Calculated properties

Crystal, System, Theory, Remark, Result
polar Pca2₁ orthorhombic Hf0.5Zr0.5O2, "(001) film with εxx = εyy = -3% in the film plane, one Hf16Zr16O64 SQS supercell, homogeneous reversal via space group Pbcm, O atoms traversing the cation planes", r²SCAN+rVV10, -, V/N_cation at the transition state 32.10 Å^3; calculated bandgap energy (at the transition state) 4.3 eV
"Pca2₁ Hf0.5Zr0.5O2 with 6.25% Sc on cation sites, compensated by vacancies on 1.56% of O sites", "in-plane lattice fixed to the polar phase's (001) plane at -1% biaxial strain, most stable orientation of this phase, one Hf15Zr15Sc2O63 special quasirandom structure", r²SCAN+rVV10, -, "V per cation 33.05 Å^3; σin-plane, mean (+ tensile, − compressive) -4.8 GPa"
Ge-doped tetragonal Hf0.5Zr0.5O2 (P42/nmc) with 6.25% of the cation sites substituted, "in-plane lattice fixed to the polar phase's (001) plane at +1% biaxial strain, most stable orientation of this phase, one Hf15Zr15Ge2O64 special quasirandom structure", r²SCAN+rVV10, "the tetragonal cell is distorted, and is tetragonal only on average", "V per cation 33.95 Å^3; σin-plane, mean (+ tensile, − compressive) 2.7 GPa"
polar o-HfO2 with 18.8% of the cations replaced by Ce, "zero stress, one Hf26Ce6O64 SQS supercell, best unconstrained minimum-energy path found for switching 32 f.u.", r²SCAN+rVV10, the saddle is unconfirmed, V/N_cation at the transition state 34.51 Å^3; calculated bandgap energy (at the transition state) 2.2 eV
zinc blende GaN with La on 4.17% of the cation sites, "stress-free, one quasi-random Ga46La2N48 cell", r²SCAN+rVV10, -, V per cation 23.29 Å^3
"Lu-substituted Pbca Hf0.5Zr0.5O2 (antipolar orthorhombic), Lu/(all cations) = 6.25%, compensating O vacancy site fraction = 1.56%", "unstressed, disorder represented by a single Hf15Zr15Lu2O63 quasirandom cell", r²SCAN+rVV10, -, V per cation 33.53 Å^3
"AlN (wurtzite, compensated vacancies, cation sites 2.08% vacant, N sites 2.08% vacant)", "stress-free Al47N47 supercell, lowest-barrier unconstrained polarization reversal pathway found in 48 f.u.", r²SCAN+rVV10, -, V/N_cation at the transition state 21.31 Å^3; c/a (TS) 1.616; calculated bandgap energy (at the transition state) 1.7 eV
wurtzite Al0.75Sc0.25N with 4.17% Hf on the cation sublattice and 4.17% C on the anion sublattice, "unstressed, disorder represented by a single Al34Sc12Hf2C2N46 quasirandom cell", r²SCAN+rVV10, -, V per cation 22.85 Å^3; axial ratio c/a 1.529; average internal parameter u 0.3958
polar o-HfO2 with 6.25% of the cations replaced by Si, "zero stress, one Hf30Si2O64 SQS supercell, best unconstrained minimum-energy path found for switching 32 f.u.", r²SCAN+rVV10, -, V/N_cation at the transition state 32.85 Å^3; calculated bandgap energy (at the transition state) 4.9 eV
"AlN (wurtzite), Ca content 25% and Zr content 25% of cation sites", "zero stress, one Al24Ca12Zr12N48 SQS supercell, best unconstrained minimum-energy path found for switching 48 f.u.", r²SCAN+rVV10, -, V/N_cation at the transition state 25.96 Å^3; c/a (TS) 1.423; calculated bandgap energy (at the transition state) 1.5 eV
Ga-doped monoclinic ZrO2 (P21/c) with Ga on 6.25% of cation sites and charge-compensating vacancies on 1.56% of O sites, "in-plane lattice fixed to the polar phase's (001) plane at +2% biaxial strain, most stable orientation of this phase, one Zr30Ga2O63 special quasirandom structure", r²SCAN+rVV10, -, "V per cation 35.08 Å^3; σin-plane, mean (+ tensile, − compressive) 0.5 GPa"
Lu-doped rocksalt GaN with 41.7% of the cation sites substituted, "unstressed, disorder represented by a single Ga28Lu20N48 quasirandom cell", r²SCAN+rVV10, -, V per cation 22.80 Å^3